{"formula": "In2TeS", "sg": "Fmmm", "case": "at 4 GPa", "xc": "GGA-PBEsol", "a-axis lattice constant [Å]": 6.847, "unit-cell parameter b [Å]": 10.81, "length of lattice vector c [Å]": 10.67, "crystallographic density D_x [g/cc]": 6.551, "average nearest-neighbour interatomic distance [Å]": 2.760, "shortest Te–neighbor distance in the first coordination shell [Å]": 2.797}
{"formula": "ZrNbNi2", "sg": "Pm", "xc": "r²SCAN", "a-axis lattice constant [Å]": 3.194, "unit-cell parameter b [Å]": 3.972, "length of lattice vector c [Å]": 5.118, "crystallographic density D_x [g/cc]": 8.092, "average nearest-neighbour interatomic distance [Å]": 2.568, "lattice angle β of the conventional cell [°]": 107.7}
{"formula": "Ta₂W₃", "sg": "Fmmm, orthorhombic", "case": "-1.2% (010) biaxial strain", "xc": "GGA-PBEsol", "a-axis lattice constant [Å]": 3.150, "unit-cell parameter b [Å]": 4.610, "length of lattice vector c [Å]": 22.25, "crystallographic density D_x [g/cc]": 18.78, "average nearest-neighbour interatomic distance [Å]": 2.708, "shortest Ta–neighbor distance in the first coordination shell [Å]": 2.736}
{"formula": "Ba3ZrHf2O9", "sg": "P4/mmm", "xc": "DFT-LDA", "a-axis lattice constant [Å]": 4.128, "length of lattice vector c [Å]": 12.39, "crystallographic density D_x [g/cc]": 7.901, "average nearest-neighbour interatomic distance [Å]": 2.231, "shortest O–neighbor distance in the first coordination shell [Å]": 2.053, "largest O–ligand distance in the first coordination shell [Å]": 2.084}
{"formula": "Ti4Si3Ge", "sg": "Fmmm", "xc": "GGA-PBE", "a-axis lattice constant [Å]": 7.303, "unit-cell parameter b [Å]": 7.620, "length of lattice vector c [Å]": 8.631, "crystallographic density D_x [g/cc]": 4.817, "average nearest-neighbour interatomic distance [Å]": 2.639}
{"formula": "SrSiAs", "sg": "R3, rhombohedral", "xc": "GGA-PBEsol", "a-axis lattice constant [Å]": 9.749, "length of lattice vector c [Å]": 10.99, "crystallographic density D_x [g/cc]": 4.200, "average nearest-neighbour interatomic distance [Å]": 2.676}
{"formula": "TiMoS₄", "sg": "P6̄m2, hexagonal", "xc": "r²SCAN+D3(BJ)", "a-axis lattice constant [Å]": 3.243, "length of lattice vector c [Å]": 12.14, "crystallographic density D_x [g/cc]": 4.086, "average nearest-neighbour interatomic distance [Å]": 2.413, "shortest Ti–neighbor distance in the first coordination shell [Å]": 2.408, "largest Ti–ligand distance in the first coordination shell [Å]": 2.408}
{"formula": "Zr₂Ni₂ZnGe", "sg": "Amm2, orthorhombic", "case": "uniaxial strain ∥ [010]: -1%", "xc": "GGA-PBE", "a-axis lattice constant [Å]": 8.225, "unit-cell parameter b [Å]": 5.078, "length of lattice vector c [Å]": 8.831, "crystallographic density D_x [g/cc]": 7.886, "average nearest-neighbour interatomic distance [Å]": 2.603, "shortest Zr–neighbor distance in the first coordination shell [Å]": 2.830}